Calculated properties

BaAc9ON8H (P4/m) by r²SCAN -> density 9.12 g/cm³, energy above competing phases 34 meV/atom, cohesive energy 5.22 eV/atom, states at Fermi level 0.22 per eV per atom